Computed values

Chlorine incorporated on the sulfur sublattice in a sheet of TaSSe (1 in 12) was studied in r²SCAN, where its calculated ε(lowest unoccupied) − ε(highest occupied) equals 0.000 eV.